| Formula | Space group | System | Method | Remark | Result |
|---|---|---|---|---|---|
| BO<sub>4</sub>V | I-4 | - | r²SCAN+U+rVV10 | - | net spin moment 0.00 Bohr magnetons per atom |
| palladium titanium nitride (PdTi<sub>39</sub>N<sub>40</sub>) | I4/m | - | r²SCAN | - | shear elastic modulus 188 GPa; elastic modulus 465 GPa |
| Na6Mg3Si4Se12 | P2 | (120) surface | r²SCAN+rVV10 | perhaps lowered by a distortion | surface formation energy 0.57 J/m² |
| ordered HgSn<sub>0.5</sub>Ge<sub>0.5</sub>As<sub>2</sub>(100) | I-4 | - | r²SCAN | on (100), next to Ge and Hg | ΔE‡_diss from H<sub>2</sub>(g) (r²SCAN) 0.55 eV; E<sub>TS</sub> for H<sub>2</sub> dissociation in r2SCAN 0.55 eV |
| GeNaSe<sub>5</sub>Sr<sub>5</sub> | P2 | - | r²SCAN | - | computed VBM–CBM gap 0.38 eV |
| intermetallic HfAu<sub>2</sub> | I4/mmm | - | r²SCAN | - | atomic volume 18.4 Å^3/atom |
| As<sub>2</sub>CdSi | Pna2<sub>1</sub> | face: (1 0 0) | a search for surface states (r²SCAN) | - | computed surface band gap 1.17 eV |
| H<sub>2</sub>SiCO(010) | Cmc2<sub>1</sub> | - | r²SCAN+rVV10 | - | surface formation energy 0.11 J/m² |
| Cl<sub>3</sub>F<sub>6</sub>Nb<sub>3</sub>Sr | C2/m | - | r²SCAN | - | atomic volume 19.0 Å^3/atom |
| GeTe2 | P-3m1 | (01-12) surface | r²SCAN+rVV10 | - | surface formation energy 0.34 J/m² |
| scandium aluminum oxide (Sc<sub>3</sub>AlO<sub>6</sub>) | R3 | (2-1-13) slab | r²SCAN | - | surface formation energy 1.66 J/m² |
| barium lanthanum iron oxide (BaLa<sub>2</sub>Fe<sub>2</sub>O<sub>7</sub>) | P4<sub>2</sub>/mnm | - | r²SCAN+U | - | shear elastic modulus 74 GPa; elastic modulus 189 GPa |
| Sr2Mg3Se5 | C2/m | (31-2) surface | r²SCAN+rVV10 | - | surface formation energy 0.47 J/m² |
| zirconium germanide (Zr<sub>3</sub>Ge) | P4<sub>2</sub>/n | - | r²SCAN, harmonic | - | min ω<sub>opt</sub>(Γ) (r2SCAN, < 0 if imaginary) 62 cm⁻¹; highest Γ-point phonon frequency without LO-TO splitting (r2SCAN) 244 cm⁻¹; DFT (r2SCAN) frequency of the lowest-lying period-doubling lattice mode (imaginary taken as negative) 40 cm⁻¹; r2SCAN imaginary soft-mode frequency (most negative value, 0 if none) 0 cm⁻¹; max. phonon freq. (r2SCAN) 244 cm⁻¹; centre of gravity of the r²SCAN vibrational density of states 154 cm⁻¹ |
| MgHfSe3 | P-31m | - | r²SCAN | - | ρ 6.13 g/cm3; cohesive energy 4.59 eV per atom |
| manganese oxide (Mn<sub>3</sub>O) | P4/nmm | - | r²SCAN | the magnetic order is undecided | net spin moment 1.11 Bohr magnetons per atom |
| IPrRb<sub>2</sub>Te<sub>2</sub> | P-3m1 | - | r²SCAN+rVV10 | - | ρ 4.58 g/cm3 |
| MnMoO<sub>12</sub>ReSr<sub>2</sub>Tl | C2/c | - | r²SCAN | - | area-weighted mean surface energy from the Wulff construction 0.22 J/m²; dominant facet family's share of the equilibrium crystal shape (ECS) area 63 %; degree of flatness of the equilibrium particle shape 3.42; Wulff shape elongation 1.19; nanoparticle formation energy (size 5 nm) -2.138 eV per atom |
| Sr8Bi3SbTe2 | P1 | - | r²SCAN+rVV10 | - | K<sub>0</sub> 34 GPa |
| BCsS<sub>4</sub> | P4/ncc | - | r²SCAN+rVV10 | - | ρ 3.09 g/cm3; cohesive energy 3.91 eV per atom |
| calcium magnesium nitride (CaMg<sub>5</sub>N<sub>4</sub>) | P6<sub>3</sub>/mmc | - | r²SCAN | - | atomic volume 13.7 Å^3/atom |
| magnesium zinc beryllium telluride (MgZn<sub>2</sub>BeTe<sub>4</sub>) | Pc | - | r²SCAN | - | heat of formation -0.64 eV per atom |
| cesium scandium iridium silicide (CsScIr<sub>5</sub>Si<sub>2</sub>) | P4/mmm | - | r²SCAN | - | heat of formation -0.51 eV per atom |
| CsIXe<sub>34</sub>(10-11) | P-6m2 | - | r²SCAN+rVV10 | - | surface formation energy 0.08 J/m² |
| PmAlO3 | Pnma | - | r²SCAN, harmonic | - | min ω<sub>opt</sub>(Γ) (r2SCAN, < 0 if imaginary) 60 cm⁻¹; highest Γ-point phonon frequency without LO-TO splitting (r2SCAN) 768 cm⁻¹; DFT (r2SCAN) frequency of the lowest-lying period-doubling lattice mode (imaginary taken as negative) 55 cm⁻¹; r2SCAN imaginary soft-mode frequency (most negative value, 0 if none) 0 cm⁻¹; max. phonon freq. (r2SCAN) 768 cm⁻¹; centre of gravity of the r²SCAN vibrational density of states 390 cm⁻¹ |
| Li<sub>2</sub>N<sub>3</sub>ScSi | C2/m | without spin polarization | r²SCAN | - | ρ 3.02 g/cm3; cohesive energy 4.97 eV per atom |
| CoCuHf<sub>3</sub>InIrSb<sub>2</sub>(0001) | P3m1 | without spin polarization | r²SCAN | may be polar | surface formation energy 1.65 J/m² |
| Sr4Be4Ge19 | I-43m | - | r²SCAN | - | K<sub>0</sub> 67 GPa |
| Nb2RuPt | P4/mmm | - | r²SCAN | - | net spin moment 0.00 Bohr magnetons per atom |
| AsGe<sub>2</sub>KO<sub>12</sub>Sr<sub>2</sub>Y<sub>2</sub> | Ibca | - | HSE | - | computed VBM–CBM gap 4.66 eV |
| AgPS<sub>3</sub> | C2/m | Si replacing P | the study of a defect in HSE06 (on r²SCAN+rVV10's structures) | - | defect acceptor ionization energy E<sub>A</sub> − E<sub>V</sub> calculated with HSE06 0.36 eV; deepest defect level from the nearest band edge (HSE06) 0.36 eV |
| sulvanite-type Cu<sub>3</sub>S<sub>4</sub>Ta | - | - | r²SCAN | - | net spin moment 0.00 Bohr magnetons per atom |